1. Si(111), with one H on each top Si atom, etch step (*Si)3SiH + HCl(g) → (*Si)2SiHCl + *SiH (HCl breaking the Si-Si back bond), 1.15 nm² cell: transition-state theory on HSE06-D3(BJ)//r²SCAN+rVV10 (remark: r2SCAN+rVV10 missed its lab check on barriers) log10 of the rate of passing over the activation barrier in s⁻¹ per available site, gas reactant at 1 Torr, 25 °C -25.1, log10 of the rate of passing over the activation barrier in s⁻¹ per available site, gas reactant at 1 Torr, 250 °C -13.0, log10 of the rate of passing over the activation barrier in s⁻¹ per available site, gas reactant at 1 Torr, 600 °C -6.4, log10 of the surface reaction rate constant in s⁻¹ at 25 °C, from the adsorbed state -18.8, log10 of the surface reaction rate constant in s⁻¹ at 250 °C, from the adsorbed state -5.7